Simulation summary

r²SCAN+U run on HgMnO3 in Pnma finished: net moment = 0.60 μB per atom